Calculated properties

r2SCAN+rVV10 predicts that a gain peak (mostly the C-H stretch of CH3 bonded to N) in the infrared difference spectrum (after less before, reacting groups only, field normal to the surface, 20 cm-1 line width) of the step N-Hf(NH2)(NEtMe)2* + NH3 → N-Hf(NH2)2(NEtMe)* + HNEtMe (earlier: Hf(NEtMe)4 binds at N-H and loses NEtMe as HNEtMe, then NH3 replaces the grafted group's NEtMe with NH2, releasing HNEtMe) on β-Si3N4(0001) covered with NH2 (6.0 nm⁻²) and NH (6.0 nm⁻²) (cell area 1.5 nm²) (remark: not checked against measurements; the product may have lower forms) has an IR intensity gained per cell (single-line equivalent at equal height) of 40 km/mol.